Calculated properties

Ge3InNi4 in Im-3m, cubic
functional: DFT-LDA
mean density of states in a window of roughly ±0.2 eV centred on E_F: 0.499 states/eV per atom

NiPdSn in I4/mmm, tetragonal
functional: r2SCAN+rVV10
mean density of states in a window of roughly ±0.2 eV centred on E_F: 0.628 states/eV per atom

InNZr2 MAX phase, +0.75% axial strain in the [0001] direction
functional: r2SCAN+SOC
mean density of states in a window of roughly ±0.2 eV centred on E_F: 0.400 states/eV per atom
energy relative to the unstrained structure: 0.553 meV/atom
uniaxial stress σ (positive in tension): 1.319 GPa

Au5Co in Cmmm, orthorhombic
functional: HISS
remark: not the ground state
mean density of states in a window of roughly ±0.2 eV centred on E_F: 0.210 states/eV per atom
near-E_F spin polarization: -4.89 %
highest spin moment of any atom: 2.039 Bohr magnetons

CuIr4Ta3 in Pmmm, orthorhombic
functional: r2SCAN+SOC
mean density of states in a window of roughly ±0.2 eV centred on E_F: 0.780 states/eV per atom

Hf2NZn in R-3m, rhombohedral, -2.4% equibiaxial strain in (0001)
functional: MS-B86bl
mean density of states in a window of roughly ±0.2 eV centred on E_F: 0.429 states/eV per atom
average band velocity magnitude at E_F: 4.570 10⁵ m/s
energy relative to the unstrained structure: 16.01 meV/atom
average in-plane stress (tensile positive): -6.952 GPa

CuAl5 in P4/mmm
functional: GGA-PBEsol
remark: doubtful
mean density of states in a window of roughly ±0.2 eV centred on E_F: 0.337 states/eV per atom

HfN2Ti2 in Immm, orthorhombic, at 10 GPa
functional: vdW-DF3-opt2
mean density of states in a window of roughly ±0.2 eV centred on E_F: 0.396 states/eV per atom

WPt3 in P63/mmc
functional: HSE06 hybrid DFT
remark: doubtful
mean density of states in a window of roughly ±0.2 eV centred on E_F: 0.427 states/eV per atom

1T-SiTe2, +2.4% equibiaxial strain in (0001)
functional: M06-SX
mean density of states in a window of roughly ±0.2 eV centred on E_F: 0.302 states/eV per atom
average band velocity magnitude at E_F: 4.760 10⁵ m/s

GaSi5 in P-6m2, hexagonal, at the lattice parameters of GaAl5
functional: HSE06 hybrid DFT
mean density of states in a window of roughly ±0.2 eV centred on E_F: 0.382 states/eV per atom

AuBa2Mg in Amm2, orthorhombic
functional: r2SCAN meta-GGA
mean density of states in a window of roughly ±0.2 eV centred on E_F: 0.754 states/eV per atom
average band velocity magnitude at E_F: 3.505 10⁵ m/s
direction-averaged Drude plasma frequency: 2.823 eV
bulk resistivity × MFP, directional mean: 26.05 10⁻¹⁶ Ω m²

Ge2PtS2Te in P3m1, trigonal
functional: rev-vdW-DF2
mean density of states in a window of roughly ±0.2 eV centred on E_F: 0.682 states/eV per atom

PbSiSn2 in R3m, rhombohedral
functional: r2SCAN+rVV10
mean density of states in a window of roughly ±0.2 eV centred on E_F: 0.139 states/eV per atom

AgAuZr2 in Cmmm, orthorhombic, at the lattice parameters of Zr2AuZn
functional: DFT-LDA
mean density of states in a window of roughly ±0.2 eV centred on E_F: 0.991 states/eV per atom
average band velocity magnitude at E_F: 5.038 10⁵ m/s

MnS2 in P-3m1, trigonal
functional: DFT-LDA
mean density of states in a window of roughly ±0.2 eV centred on E_F: 0.778 states/eV per atom
average band velocity magnitude at E_F: 3.100 10⁵ m/s
near-E_F spin polarization: -21.55 %
highest spin moment of any atom: 2.114 Bohr magnetons
expt.: MnS2 (pyrite, Pa-3): ordered moment = 5 μB (for Mn)